[r²SCAN] ThCu2P2 (P-3m1), (10-11) surface: surface energy = 0.7 J/m²
[r²SCAN] CaAl3 (R-3m): bulk modulus = 64 GPa
[strained cells' stresses (r²SCAN)] InGa3O6 (R-3), temperature: 300, bands: hse06, carriers: electrons, doping: 19: longitudinal modulus, as AMSET was given it = 333 GPa
[r²SCAN] CoPN2 (Fdd2), (112) face: ionization potential = 4.8 eV
[r²SCAN] Cs2PbGe (R3): bulk modulus = 11 GPa
[r²SCAN] Ta2Nb4InSb (Pmmm): density = 10.86 g/cm³, energy above competing phases = 59 meV/atom, cohesive energy = 5.98 eV/atom, states at Fermi level = 1.12 per eV per atom
[HSE] Cu2AlGe2Si2BAs8 (P-4): density = 4.91 g/cm³, energy above competing phases = 73 meV/atom
[HSE] CaMgPdSn (F-43m): calculated band gap = 0.0 eV
[r²SCAN] ZrCr2 (I41/amd), (213) surface: surface energy = 2.0 J/m²
[Boltzmann equation in the hybrid HSE06] CuPd3O4 (Cmmm), temperature: 300: mean width of the phonons, as a share of their frequency, at 300 K by the Boltzmann equation in HSE06 = 0.41 %, share of the lattice thermal conductivity that is tunnelling between modes at 300 K by the Boltzmann equation in HSE06 = 0.19 %
[r²SCAN+rVV10] LiGaGeSi4As2 (R3m): density = 3.59 g/cm³, energy above competing phases = 59 meV/atom, cohesive energy = 3.98 eV/atom
[r²SCAN] MgIn3AsSe4 (R3m): electronic permittivity = 6.16
[r²SCAN] rutile-type ReO2: largest atomic moment = 0.58 μB, magnetisation = 0.00 T, size of the spin polarisation at Fermi level = 0.00 %, lead of parallel spins over the best other order = -38 meV per magnetic atom
[r²SCAN] coesite (SiO2): shear modulus = 62 GPa, Young's modulus = 156 GPa [observed: shear modulus 61.6 GPa (coesite, single crystal, 298 K), Young's modulus 157.06 GPa (coesite, 298 K, isotropic aggregate average from single-crystal elastic constants)]
[r²SCAN+rVV10, for the best-conducting or the mean polarisation] RbB4N4 (P-6m2): photon energy at which transitions between bands give an ε2 of 1 for the best-conducting or the mean polarisation = 5.26 eV, energy of the lowest plasmon for the best-conducting or the mean polarisation = 1.73 eV
[HSEsol] HgCd3In2As2S4 (P1): formation energy = -0.5 eV per atom
[r²SCAN] Be3AlPSe3 (Pmc2_1): electronic permittivity by r2SCAN = 6.06
[GW (G0W0@r²SCAN)] spinel CdAl2O4 (Fd-3m): calculated band gap = 5.4 eV
[r²SCAN+rVV10] PdBi3 (Pnma): formation energy = -0.1 eV per atom
[r²SCAN, with independent particles] Y2Re3In (R-3m), gap: HSE06, wavelength: 352, period: 96, width: 29, height: 145: film's refractive index n at 352 nm = 2.81, film's extinction coefficient k at 352 nm = 2.71
[a learned potential] Ba4Y3AgAl4O15 (P3m1), pair: Ba Y: cost of the cheapest exchange of two atoms by a learned potential, in cells that it relaxed and DFT didn't = 1.79 eV, height of the lowest other order in the smallest cells, or in any if it lies clearly below the crystal, by a learned potential, in cells that it relaxed and DFT didn't = 32 meV per atom
[r²SCAN+rVV10] Al2SbAs (I-42d): shear modulus = 38 GPa, Young's modulus = 95 GPa
[r²SCAN+rVV10] LiScAl2 (Fm-3m), (110) face: work function = 3.5 eV
[isotropic Eliashberg theory in r²SCAN] SiB4As3 (P-43m): superconducting temperature by isotropic Eliashberg theory in r2SCAN = 0.9 K